Simulation summary

* H-covered InP(001), 2×2 reconstructed, neutral Se atom on P's site, one H on each dimer, 1.39 nm² cell: r2SCAN+rVV10 (remark: this method missed its lab check; the dopant has lost some of that site's bonds) segregation energy from the ninth atomic layer to the top atomic layer (a threefold site next to one anion) (negative if favourable) -0.60 eV